Calculated properties

formula & system & theory & remark & most stable defect charge state with the Fermi energy at the valence-band maximum of Al$_{0.25}$Ga$_{0.75}$N [e] & favored charge state under n-type-limit conditions, E$_{F}$ = E$_{C}$ of Al$_{0.25}$Ga$_{0.75}$N [e] \\
\hline
an N dangling bond (backed by two Si) near the interface of Si3N4 on the polar faces of Al0.25Ga0.75N & 2.8 Å into the amorphous Si3N4 from interface 1, the metal face, (0001), of Al0.25Ga0.75N against Si3N4 & HSE06 hybrid DFT & one site in one model; shallow levels aren't counted & 1 & -1 \\
gallium on the silicon site near the interface of SiO$_{2}$ on polar-face Al$_{0.25}$Ga$_{0.75}$N & 2.0 Å into the amorphous SiO2 from interface 2, the N face, (000-1), of Al0.25Ga0.75N against SiO2, at a site bonded to 1 N + 3 O & HISS & one site in one model; shallow levels aren't counted; a broken-symmetry spin state & 1 & -1 \\